Calculations on lead cadmium telluride (Pb4CdTe5) (I4/mmm) (+2% (001) biaxial strain, out-of-plane dimension fixed) with PET-OMAD-S (machine-learned potential) yield a strain energy of 8.418 meV/atom and an average in-plane stress (tensile positive) of 1.980 GPa.

With r²SCAN, we obtain for Ca3Bi2 (R-3c) a hole effective mass (harmonic mean over directions) of 0.357 mₑ.